crystal; case; theory; remark; net reaction energy E_rxn (reference: molecule in vacuum and empty glass matrix, negative values favorable) [eV]
a-Si:H with C_H = 10 at.% (simulation cell: H12Si108); reaction Si-Si + H2O → Si-OH + H-Si of one molecule with one Si-Si bond, lowest identified by screening such bonds; r2SCAN on r2SCAN+rVV10 geometries; "the same calculation in r2SCAN+rVV10 missed its lab check on reaction energies; a learned potential made the glass; some cells of the glass have a lower form; includes a settling of the glass itself"; -1.84